Y5Au2 (space group C2/c), (100) slab
functional: DFT (r2SCAN)
surface energy per unit area: 1.19 J/m2

Tl2TiO3 (space group Pnma), (101) slab
functional: DFT (r2SCAN)
surface energy per unit area: 0.20 J/m2

RbLuO2 (space group R-3m), (10-17) slab
functional: DFT (r2SCAN)
surface energy per unit area: 0.66 J/m2

CaZnSi (space group P63/mmc), (11-24) slab
functional: DFT (r2SCAN)
surface energy per unit area: 1.05 J/m2

Na3CrF6 (space group P21/c), (100) surface
functional: DFT (r2SCAN)
surface energy per unit area: 0.56 J/m2

pyrite CoS2, (201) slab
functional: DFT (r2SCAN)
surface energy per unit area: 0.84 J/m2

Ti3Si (space group P42/n), (001) slab
functional: DFT (PBEsol)
surface energy per unit area: 2.20 J/m2

Zr3Al2O (space group P4132), (210) slab
functional: DFT (r2SCAN)
surface energy per unit area: 1.92 J/m2

Li2CdI4 (space group I-42m), (100) slab
functional: r²SCAN+rVV10
surface energy per unit area: 0.22 J/m2

Ce6PaO12 (space group R-3), (21-31) slab
functional: DFT (r2SCAN)
surface energy per unit area: 0.90 J/m2

Lu2MgS4 (space group Pnma), (010) slab
functional: DFT (r2SCAN)
surface energy per unit area: 0.84 J/m2

HgCd4S5 (space group R3m), (11-20) surface
functional: DFT (r2SCAN)
surface energy per unit area: 0.42 J/m2

Sc3HfSi8 (space group Pmm2), (101) slab
functional: DFT (r2SCAN)
surface energy per unit area: 1.50 J/m2

Re7Ni9 (space group I4/mmm), (112) surface
functional: DFT (r2SCAN)
surface energy per unit area: 2.85 J/m2

double perovskite Sr2GdRuO6, (11-1) slab
functional: DFT (r2SCAN)
surface energy per unit area: 1.15 J/m2

Fe2Pt3Al (space group P4/mmm), (001) slab
functional: DFT (r2SCAN)
surface energy per unit area: 2.11 J/m2